| crystal | space group | system | measured | functional | remark | result |
|---|---|---|---|---|---|---|
| brucite (H2MgO2) | - | 2D sheet, 2 layers | - | vdW-DF-cx | - | electron affinity 1.64 eV |
| Bi2SSeTe | - | sheet | - | DFT (PBEsol) | doubtful | electron affinity 4.74 eV |
| orthorhombic Zr3CN2 | Immm | (010)-oriented surface, 6.9 Å film | - | optB88-vdW | - | electron work function 2.71 eV |
| beta-Ge3N4 | - | - | - | PBE0@PBE | - | calculated band gap 4.61 eV |
| trigonal indium gallium antimonide In2GaSb3 | P3m1 | - | - | DFT (r2SCAN) | doubtful: it includes the strain energy of another functional's geometry | heat of formation -0.22 eV/atom |
| trigonal InAlSbAs | P3m1 | neutral vacancy on the In sublattice (V(In)) (next to 4 Sb), 36-atom cell | - | DFT (r2SCAN) | - | average outward relaxation of the first-neighbor shell around the defect -0.535 Å; maximum atomic displacement in the host lattice 0.629 Å |
| Y4Sc2AlInN8 | P1 | - | - | DFT (PBE) | - | electron effective mass m* 0.42 m₀ |
| ScAlN2 | P4/mmm | (110) surface, 12.9 Å film | - | LDA (VWN) | doubtful: it includes the strain energy of another functional's geometry | surface energy σ 1.31 J m⁻² |
| orthorhombic MgSiO3 | Ibam | - | MgSiO3 (perovskite (GdFeO3 type), Pnma): bulk modulus 246.4 GPa (Hill average) | SevenNet-0 (machine-learned potential) | - | incompressibility 116 GPa |
| orthorhombic cesium lanthanum zinc telluride CsLaZnTe3 | Cmcm | - | - | PET-MAD-S 1.6 (machine-learned potential) | - | shear modulus (VRH average) 8.14 GPa; Hill Young's modulus EH 21.04 GPa; isotropic Poisson ratio (VRH) 0.292; longitudinal sound velocity vl (polycrystalline) 2.343 km s⁻¹; S-wave velocity of the polycrystalline material 1.270 km s⁻¹; elastic Debye temperature θD 123.9 K |
| tetragonal intermetallic MnFe | P4/mmm | (110)-oriented surface, 8.6 Å film | - | MEAM (force field) | - | surface energy σ 1.94 J m⁻² |
| rhombohedral zirconium titanium nitride ZrTiN2 | R-3m | neutral vacancy on the N sublattice (V(N)), 28-atom cell, from the pure elements | - | LAK | doubtful: it includes the strain energy of another functional's geometry | defect formation energy 3.10 eV |
| TiWCN | P3m1 | (11-20) surface, 5.7 Å film | - | DFT-LDA | - | mean distance to the closest neighbouring atom 2.021 Å; geometric slab thickness excluding atomic radii 4.159 Å; closest atom–atom distance 1.927 Å |
| orthorhombic intermetallic Co2PtCu | Pmmm | (110)-oriented surface, 4.2 Å film | - | DFT (PBEsol) | - | magnetization M 0.99 μB/atom |
| trigonal intermetallic AgAl | P3m1 | substitutional Li impurity at the Ag site (Li(Ag)) (site 1 of 4), 1 in 16 | - | DFT (PBEsol) | - | lattice constant a 2.869 Å; lattice constant c 18.28 Å; mean dopant–neighbour distance over the 12 closest atoms 2.864 Å; relative change in mean atomic volume -0.419 % |
| tetragonal cobalt nickel silicide Co2NiSi6 | I4/mmm | (100)-oriented surface, 5.7 Å film | - | DFT (PBEsol) | - | electron work function 4.94 eV |